First-principles data

Calculations on Ca₂Pd₃Bi₂ (C2/m, no. 12) with r2SCAN yield an optical reflectivity R at 450 nm of 46 %, an optical reflectivity R at 550 nm of 45 %, an optical reflectivity R at 633 nm of 50 % and an optical reflectivity R at 650 nm of 50 %.
Calculations on Sr₃Mn₂IrO₉ (P3̄m1, no. 164) with r2SCAN+U yield an optical reflectivity R at 450 nm of 28 %, an optical reflectivity R at 550 nm of 27 %, an optical reflectivity R at 633 nm of 35 % and an optical reflectivity R at 650 nm of 36 %.
Calculations on Ba2Pd4CuGa3 (P-4m2) with r2SCAN yield an optical reflectivity R at 450 nm of 44 %, an optical reflectivity R at 550 nm of 56 %, an optical reflectivity R at 633 nm of 60 % and an optical reflectivity R at 650 nm of 60 %.
Calculations on U₂Co₃Si (P6₃/mmc, no. 194) with r2SCAN yield an optical reflectivity R at 450 nm of 57 %, an optical reflectivity R at 550 nm of 61 %, an optical reflectivity R at 633 nm of 63 % and an optical reflectivity R at 650 nm of 63 %.
Calculations on CaCu₈Sb₄ (I4/m, no. 87) with r2SCAN yield an optical reflectivity R at 450 nm of 51 %, an optical reflectivity R at 550 nm of 52 %, an optical reflectivity R at 633 nm of 50 % and an optical reflectivity R at 650 nm of 49 %.
With r2SCAN, we obtain for Cr₃GaC₂ (P6₃/mmc, no. 194) an optical reflectivity R at 450 nm of 44 %, an optical reflectivity R at 550 nm of 47 %, an optical reflectivity R at 633 nm of 48 % and an optical reflectivity R at 650 nm of 49 %.
Calculations on YOs₄P₁₂ (Im3̄, no. 204) with r2SCAN yield an optical reflectivity R at 450 nm of 40 %, an optical reflectivity R at 550 nm of 41 %, an optical reflectivity R at 633 nm of 45 % and an optical reflectivity R at 650 nm of 46 %.
Calculations on Sc₆GeTe₅ (C2/m, no. 12) with r2SCAN yield an optical reflectivity R at 450 nm of 31 %, an optical reflectivity R at 550 nm of 32 %, an optical reflectivity R at 633 nm of 28 % and an optical reflectivity R at 650 nm of 27 %.